- Sc4Pd2AgIn [R-3m], neutral Pd vacancy, 32-atom cell: HSE06 mean density of states in a window of roughly ±0.4 eV centred on EF 0.550 states/eV per atom
- trigonal Au₄Ga₃Sn₃ [#156], neutral Ga on the Au site (Ga_Au) (site 2 of 4), simulation box of 40 atoms: vdW-DF2 mean density of states in a window of roughly ±0.4 eV centred on EF 0.356 states/eV per atom